Simulation summary

crystal  symmetry  system  functional  remark  result
tetragonal NaCa<sub>2</sub>GaO<sub>4</sub>  I-42m  -  DFT-PBEsol  -  harmonic mean of the directional hole effective masses 3.427 m₀; C11 159.1 GPa; C12 52.78 GPa; C13 53.15 GPa; C33 42.62 GPa
monoclinic C<sub>8</sub>H<sub>32</sub>B<sub>6</sub>CrO<sub>2</sub>  P2<sub>1</sub>/c  at 6 GPa  DFT-HSE06  not the ground state; doubtful: the run may have ended in a false, metastable or unconverged electronic or spin state  harmonic mean of the directional hole effective masses 7.191 m₀; highest spin moment of any atom 1.587 Bohr magnetons
monoclinic Ta<sub>3</sub>NbO<sub>10</sub>  Cm  -  DFT-r2SCAN  doubtful  harmonic mean of the directional hole effective masses 2.123 m₀
Al8PAs5Sb2  R3m  -1% biaxial strain in the (11-20) plane  DFT-PBEsol  doubtful: the gap is so narrow that the bands may be inverted  harmonic mean of the directional hole effective masses 0.273 m₀
monoclinic Lu<sub>2</sub>Nb<sub>2</sub>SiO<sub>9</sub>  C2/m  -  DFT-r2SCAN  doubtful: the gap is so narrow that the bands may be inverted  harmonic mean of the directional hole effective masses 1.888 m₀
C10H8BrN3O2  P21/m  +2% biaxial strain in the (001) plane  vdW-DF-cx  doubtful: the k-points may have missed a band edge, or a crossing of bands  harmonic mean of the directional hole effective masses 6.329 m₀
monoclinic C<sub>18</sub>H<sub>12</sub>  C2/c  at 1 GPa  SCAN+rVV10  -  harmonic mean of the directional hole effective masses 1.746 m₀
cubic tricopper phosphide (Cu<sub>3</sub>P)  Pm-3m  -  DFT-PBEsol  -  harmonic mean of the directional hole effective masses 0.686 m₀
tetragonal germanium(IV) selenide (GeSe<sub>2</sub>)  I-42d  at 2 GPa  DFT-r2SCAN  -  harmonic mean of the directional hole effective masses 0.413 m₀
Sb4SSeTe4  -  isolated sheet  DFT-r2SCAN  -  harmonic mean of the directional hole effective masses 0.291 m₀
LiZn2AlSe4  I-4  on the lattice of LiCd2AlSe4  DFT-r2SCAN  -  harmonic mean of the directional hole effective masses 0.506 m₀; shear modulus (VRH average) 23.12 GPa; modulus of elasticity (Hill average) 55.37 GPa; C11 52.24 GPa; C12 19.47 GPa
rhombohedral Pb<sub>4</sub>CdS<sub>2</sub>Se<sub>3</sub>  R-3m  -  AM05+U  -  harmonic mean of the directional hole effective masses 0.186 m₀
O2BrF  Cc  -  rev-vdW-DF2  doubtful: two programs disagree under rev-vdW-DF2  harmonic mean of the directional hole effective masses 1.799 m₀
trigonal RbKPb<sub>2</sub>Sb<sub>2</sub>  P3m1  -  MGGAC  -  harmonic mean of the directional hole effective masses 0.396 m₀
rhombohedral CTl<sub>4</sub>Cl<sub>6</sub>O  R3m  -  GLLB-SC  doubtful  harmonic mean of the directional hole effective masses 1.313 m₀
monoclinic K<sub>2</sub>AlGaS<sub>4</sub>  C2  on the lattice of Rb2AlGaS4  DFT (LDA)  doubtful: this method may have relaxed the cell to another structure than the given one  harmonic mean of the directional hole effective masses 1.657 m₀
rhombohedral Cd<sub>5</sub>Mg<sub>3</sub>Se<sub>6</sub>Te<sub>2</sub>  R3m  -  DFT-r2SCAN  -  harmonic mean of the directional hole effective masses 0.350 m₀
triclinic C<sub>16</sub>H<sub>4</sub>Cl<sub>4</sub>N<sub>4</sub>  P-1  at 4 GPa  DFT (LDA)  doubtful  harmonic mean of the directional hole effective masses 1.487 m₀
zircon-type lutetium vanadate  -  +1% uniaxial strain along [110]  DFT-PBEsol  doubtful  harmonic mean of the directional hole effective masses 6.831 m₀
triclinic Mg<sub>2</sub>CdAs<sub>2</sub>O<sub>8</sub>  P-1  on the lattice of Mg2CuAs2O8  DFT-PBEsol  -  harmonic mean of the directional hole effective masses 2.553 m₀
BaZnGe2O6  R-3  on the lattice of SrZnGe2O6  DFT-r2SCAN  -  harmonic mean of the directional hole effective masses 1.878 m₀; shear modulus (VRH average) 56.09 GPa; modulus of elasticity (Hill average) 149.7 GPa; C11 289.9 GPa; C12 109.3 GPa
PbCaSn2O6  P4/mmm  -  mBJ  doubtful  harmonic mean of the directional hole effective masses 1.520 m₀
KMn2Cl7  Cmmm  -  DFT-r2SCAN  not the ground state; doubtful  harmonic mean of the directional hole effective masses 1.562 m₀; highest spin moment of any atom 3.719 Bohr magnetons
monoclinic tetradecafluoropentacene (C<sub>22</sub>F<sub>14</sub>)  C2/m  -  rVV10  doubtful  harmonic mean of the directional hole effective masses 1.179 m₀
GeSi5  C222  -  rSCAN  -  harmonic mean of the directional hole effective masses 0.208 m₀
monoclinic C<sub>4</sub>H<sub>5</sub>F<sub>2</sub>NO<sub>2</sub>  P2<sub>1</sub>/c  -  r²SCAN+D3(BJ)  doubtful  harmonic mean of the directional hole effective masses 7.878 m₀
rhombohedral AuRhO<sub>2</sub>  R-3m  +3.6% shear strain between [1-100] and [0001]  BLYP  doubtful  harmonic mean of the directional hole effective masses 2.134 m₀
Rb3NbTe4  I-43m  -  DFT-r2SCAN  -  harmonic mean of the directional hole effective masses 0.870 m₀; C11 26.39 GPa; C12 4.38 GPa; C44 -2.81 GPa
cubic H<sub>8</sub>N<sub>2</sub>ClF  F-43m  at 2.5 GPa  BEEF-vdW  -  harmonic mean of the directional hole effective masses 2.181 m₀
trigonal InScN<sub>2</sub>  P-3m1  -  DFT-r2SCAN  doubtful  harmonic mean of the directional hole effective masses 0.305 m₀
cubic ScCa<sub>2</sub>TaO<sub>6</sub>  Fm-3m  -  DFT-PBEsol  doubtful  harmonic mean of the directional hole effective masses 1.251 m₀
MnInAsSe  R3m  -  DFT-r2SCAN  not the ground state  harmonic mean of the directional hole effective masses 0.127 m₀; shear modulus (VRH average) 21.30 GPa; modulus of elasticity (Hill average) 56.65 GPa; C11 94.35 GPa; C12 43.18 GPa; C13 34.41 GPa